First-principles data

monoclinic ordered HfS₁.₆Se₀.₄ (space group C2/m, no. 12), ultrathin sheet, 1 layer by rVV10 -> cleavage energy E_cl 0.37 J/m^2
orthorhombic GeGa₂O₄ (space group Ama2, no. 40), Al replacing Ga (Al_{Ga}), 1 in 12 by r2SCAN meta-GGA -> substitution energy -3.00 eV
(110)-oriented cubic Ti₂FeIr surface (space group Fm3̄m, no. 225), 4.3 Å film by rMS-RPBEl (remark: doubtful: it includes the strain energy of another functional's geometry) -> surface energy per unit area 2.29 J/m^2
rhombohedral MgTi₃N (space group R3̄m, no. 166) by DFT (PBEsol) -> density of states N(E) averaged over approximately E_F ± 0.4 eV 0.717 states/eV per atom
trigonal ordered MoVS₃.₅Te₀.₅ (space group P3m1, no. 156), neutral Mo-site vacancy (v_{Mo}) (6-fold site), 36-atom cell, from the pure elements by HSE06+D3(BJ) (remark: doubtful: it includes the strain energy of another functional's geometry) -> defect formation energy 7.14 eV
triclinic CuWO₄, Bi replacing Cu (Bi_{Cu}), 1 in 4 by r2SCAN meta-GGA (remark: not the ground state; doubtful: two programs disagree under PBEsol) -> net spin magnetisation per cell 2 μB
(100)-oriented monoclinic ZrSnS₄ surface (space group P2₁, no. 4), 6.2 Å film by HSE12 -> ionization potential 7.57 eV
(110)-oriented tetragonal Fe₃Pt₂Ni surface (space group P4/mmm, no. 123), 5.6 Å film by r2SCAN meta-GGA -> net spin moment 1.87 μB per atom
orthorhombic Rb₂PdP₂ (space group Cmcm, no. 63), neutral P self-interstitial (Pᵢ), 30-atom cell, from the pure elements by r2SCAN meta-GGA -> defect formation energy 0.43 eV
Sn2TiO4 (space group P42/mbc) by MS-B86bl (remark: doubtful: it includes the strain energy of another functional's geometry) -> E_f -1.93 eV/atom
orthorhombic CaSn₂O₃ (space group Pnma, no. 62), ultrathin sheet, 2 layers by DFT-LDA -> cleavage energy E_cl 0.31 J/m^2
monoclinic HfPt₄In (space group P2₁/m, no. 11), Ir replacing Pt (Ir_{Pt}) (next to 3 Hf, 1 In and 8 Pt), 1 in 16 by HSE06 hybrid DFT (remark: doubtful: it includes the strain energy of another functional's geometry) -> substitution energy 0.91 eV